Calculated properties

## SiMe4 adsorbed on GaN(0001), with OH on three in four of the top Ga atoms and H2O on the rest, coverage 0.95 per nm², intact
r²SCAN+rVV10 results
remark: the slab has an unscreened polarization field; the surface is metastable, as it has a lower form
shortest adsorbate-surface H···H contact (non-bonded): 1.98 Å